Simulation summary

| Crystal | Case | Method | Remark | Result |
|---|---|---|---|---|
| V_O defect in amorphous In-Zn oxide, In/Zn = 1/1 | - | DD-PBE0 | a learned potential made the glass; not checked against measurements; some of its traps are shallow in r2SCAN, and may ionise in a larger cell | inter-sample standard deviation of the +2/0 thermodynamic charge transition level, between the lowest-energy sites of each charge state 0.12 eV |
| clean Cu(111) | reaction [I]* + HfCl4 → Cl* + [I]HfCl3 at a full inhibitor layer of iodoethane (bound by EtI → C2H5* + I*; 2.7 per nm²), 1.48 nm² cell | rev-vdW-DF2//r2SCAN+rVV10 | not checked against measurements | reaction energy including product desorption, relative to the separated reactants 0.99 eV |